Computed values

Q: What does r2SCAN give for rhodium in place of an tungsten atom in amorphous W₃₉Si₂₃N₃₈ (sample mean, one value per site) (remark: not checked against measurements; a learned potential made the glass; only 2 sites gave a value; sites were chosen for an easy hop of the host's atom)?
A: The energy gained on bringing a W vacancy from far away to a neighbouring site is 0.10 eV and the activation energy of the vacancy hop relative to that of W itself (difference in barriers minus vacancy binding) is -0.23 eV.

Task: estimate the CCSD(T)//ωB97X-D3(BJ) result for the gas-phase ion-pair formation e⁻ + EtC≡CEt → CH3CH2CC⁻ + C2H5⁺ + e⁻ (parent molecule: 3-hexyne) (remark: not checked against measurements).
Answer: thermodynamic threshold (T = 0 K) 10.56 eV

Task: estimate the HSE06 (relaxed in HSE06) result for V_O defect in amorphous Ga-Zn oxide, Ga/Zn = 1/5 (remark: a learned potential made the glass; not checked against measurements).
Answer: σ over sites of the lowest single-hop barrier for vacancy migration, charge +2 0.39 eV

Q: What does ωB97M-V//ωB97X-D3(BJ) give for gaseous SiCpCl2 (name: dichloro(cyclopentadienyl)silicon)?
A: The contribution of silicon 3p atomic orbitals to the molecular orbital holding the excess electron in the relaxed anion is 34 %, the contribution of silicon 3s atomic orbitals to the molecular orbital holding the excess electron in the relaxed anion is 27 %, the contribution of chlorine 3p atomic orbitals to the molecular orbital holding the excess electron in the relaxed anion is 18 %, the contribution of carbon 2p atomic orbitals to the molecular orbital holding the excess electron in the relaxed anion is 16 % and the excess-electron orbital RMS radius (optimised anion) is 2.0 Å.

Task: estimate the r²SCAN+rVV10 result for the reaction SiH2* → SiH* + H* (decomposition of an adsorbed fragment; the group's H moves to a surface Si atom that is two bonds from its site) bridging the two atoms of one dimer (Si and Si) on otherwise clean Si(001)-2×1 under +3.0% in-plane strain (cell cross-section 2.51 nm² parallel to the surface) (remark: a bare dimer is flat rather than buckled in some state; on this stretched face a flat dimer may be lower; the path was followed in a higher electronic state).
Answer: zero-point energy correction to the reaction energy -0.02 eV

Task: estimate the harmonic transition-state theory on r²SCAN+rVV10//rev-vdW-DF2 result for C₂H₆(a) → C₂H₅(a) + H(a) on RhAl(110)-Al/Rh (remark: the same calculation in rev-vdW-DF2 missed its lab check on barriers).
Answer: base-10 logarithm of the forward reaction rate constant in s⁻¹ at 200 °C 4.8, base-10 logarithm of the forward reaction rate constant in s⁻¹ at 300 °C 6.0, base-10 logarithm of the forward reaction rate constant in s⁻¹ at 400 °C 6.9, log10 of the backward rate constant in site⁻¹ s⁻¹ at 300 °C and unit coverages 8.6 and log10 γ at 300 °C, γ = reaction probability per gas-surface collision -5.6

Q: What does r²SCAN + one-dimensional multiphonon theory with HSE06 coupling give for Si on N's site in wurtzite AlN (P63mc) (net spin 2 μB at charge +3 and 3 μB at charge +2) (remark: one charge is never the lowest (negative U); the spin is unsure; a lower electronic state was found; one vibration describes it poorly; the repulsion is overstated; such values missed their lab check badly, and real capture can be far faster)?
A: The σp(T = 300 K) for direct multiphonon capture of a hole at a defect of charge +2 is 3.1e-22 cm².

Task: estimate the CCSD(T)//ωB97X-D3(BJ) result for cleavage of the ZrH–Cl bond in gas-phase ZrHCl (remark: not checked against measurements; a ground state's spin is unsure).
Answer: bond dissociation energy D_0 5.30 eV